Simulation summary

WMoO6 [R3m, rhombohedral] ([0001] axis strained by +2%, remaining dimensions unchanged) was studied in DFT (PBEsol) (remark: doubtful: two programs disagree under PBEsol), where its minimum optical phonon frequency ω_min at the Γ point (imaginary modes negative) equals 50.96 cm^-1.
Within r²SCAN+rVV10, Sc2Nb2SnGe [Imma] is found to have a V/N of 20 Å³/atom.
Within r2SCAN meta-GGA, ZnGa2O4 [Cmcm, orthorhombic] (constrained to the ZnAl2O4 lattice) is found to have a theoretical electronic band gap of 3.3 eV.
Within PET-OMat-S (machine-learned potential), Fe2NiSi [F-43m] is found to have a ΔEf of -0.3 eV atom⁻¹.